First-principles data

compound & system & theory & remark & result \\
\hline
GaN & complex of H at an interstitial site and Fe replacing Ga, μ_tot(q = +1) = 5 μB, μ_tot(q = 0) = 4 μB, q = 0 in a metastable atomic configuration & DFT (r2SCAN) & such values missed their lab check & E_rel (q = +1, from the q = 0 geometry) 0.64 eV; S (q = +1, from the q = 0 geometry) 21; effective phonon frequency ħΩ for charge state +1 in the +1/0 configuration coordinate diagram 25 meV; E_rel (q = 0, from the q = +1 geometry) 0.83 eV; S (q = 0, from the q = +1 geometry) 26; effective phonon frequency ħΩ for charge state 0 in the +1/0 configuration coordinate diagram 28 meV \\
Mo(CO)6 adsorbed on Si-terminated tetragonal MoSi2(112) precovered with 4.8 H per nm² & 1.65 nm² cell & RPBE//rev-vdW-DF2 & the same calculation in rev-vdW-DF2 missed its lab check on clean surfaces; an adsorbed state may be short-lived; it binds differently on the clean surface & ΔΔE_ads vs. clean surface (positive = weaker binding) -0.73 eV \\